DFT results

Rb2CdBr2F2 [I4/mmm] was studied in r²SCAN+rVV10, where its modulus of rigidity equals 14 GPa and its elastic modulus (E) equals 36 GPa.

Ba2W3S8 [#150] was studied in r²SCAN+rVV10, where its modulus of rigidity equals 24 GPa and its elastic modulus (E) equals 60 GPa.